First-principles data

Task: estimate the rev-vdW-DF2 result for N2(ads) on CH2CHCHCH2-precovered Ru(0001) with a CH2CHCHCH2 areal density of 2.0 × 10^14 cm⁻² (1.02 nm² cell).
Answer: shortest bond from adsorbate N to surface Ru 1.94 Å and N-N bond length within the adsorbate 1.13 Å